We ran r2SCAN+rVV10 on the (110) surface of RuPtNi2Al4 (P4mm) (8.5 Å film) and found that its surface energy is 1.94 J/m2.